G0W0 from r2SCAN, with spin-orbit coupling where it matters, at 300 K gives Ba2HfTiO6 (space group Fm-3m) a m*_DOS (holes, G0W0) of 5.50 m_0.
G0W0 from r2SCAN, with spin-orbit coupling where it matters, at 300 K gives ZrO2 (space group P42/nmc) a m*_DOS (holes, G0W0) of 9.90 m_0.
G0W0 from r2SCAN, with spin-orbit coupling where it matters, at 300 K gives ScSbO3 (space group R-3) (start: r²SCAN, carriers: holes) a m*_DOS (holes, G0W0) of 1.65 m_0.
G0W0 from r2SCAN, with spin-orbit coupling where it matters, at 300 K gives Sr3PbSeS3 (space group Pm-3m) a m*_DOS (holes, G0W0) of 0.18 m_0.